Computed values

Task: estimate the vdW-DF2 result for Ba4MgCuGe4O14 (space group P-4, #81) (remark: doubtful: it includes the strain energy of another functional's geometry).
Answer: energy of mixing ΔE_mix (reference states: Ba2CuGe2O7 and Ba2MgGe2O7, both in space group P-421m) 0.746 meV atom⁻¹